With r²SCAN, we obtain for Sn substituting for Si at the Σ11 (113)[1-10] symmetric tilt grain boundary in fluorite CoSi2 (substituting on the most compressed Si site, one solute atom per 0.94 nm²) (remark: not checked against measurements) a segregation energy from a substitutional site in bulk CoSi2 (negative if bound) of 0.74 eV.